Simulation summary

| Formula | Case | Functional | Remark | Result |
|---|---|---|---|---|
| α-cristobalite SiO$_{2}$(101) slab terminated by 4.9 single Si–OH groups per nm² of surface | etch step (*CH2)SiF2(CH3) + HCl(g) → *CH3 + SiClF2(CH3)(g) (HCl breaking the last Si-C back bond), 1.63 nm² surface cell | transition-state theory on r²SCAN+rVV10 | this method missed its lab check on barriers | decadic logarithm of the barrier-crossing frequency per vacant site in s⁻¹ from the gas at 1 Torr and 25 °C -20.6; decadic logarithm of the barrier-crossing frequency per vacant site in s⁻¹ from the gas at 1 Torr and 250 °C -10.7; decadic logarithm of the barrier-crossing frequency per vacant site in s⁻¹ from the gas at 1 Torr and 600 °C -5.4; log10 of the forward rate constant (s⁻¹) at 25 °C, starting from the adsorbed reactant -18.0; log10 of the forward rate constant (s⁻¹) at 250 °C, starting from the adsorbed reactant -5.0; log10 of the forward rate constant (s⁻¹) at 600 °C, starting from the adsorbed reactant 1.8 |
| Si(100)-(2×1), with one OH and one H on each dimer, and every OH on the same side of the row | etch step (*Si)2(*SiH)Si(OH) + HCl(g) → (*Si)2SiCl(OH) + *SiH2 (HCl breaking the Si-Si dimer bond), 1.18 nm² cell | transition-state theory on ωB97M-V//r²SCAN+rVV10 with a CCSD(T) cluster correction | r2SCAN+rVV10 missed its lab check on barriers | common logarithm of the reaction frequency per free site in s⁻¹ at 25 °C, gas supplied at 1 Torr -11.1; common logarithm of the reaction frequency per free site in s⁻¹ at 250 °C, gas supplied at 1 Torr -5.3; common logarithm of the reaction frequency per free site in s⁻¹ at 600 °C, gas supplied at 1 Torr -2.1; base-10 logarithm of the forward rate constant in s⁻¹ at 25 °C, with the adsorbed state as the initial state -7.4; base-10 logarithm of the forward rate constant in s⁻¹ at 250 °C, with the adsorbed state as the initial state 1.2; base-10 logarithm of the forward rate constant in s⁻¹ at 600 °C, with the adsorbed state as the initial state 5.9 |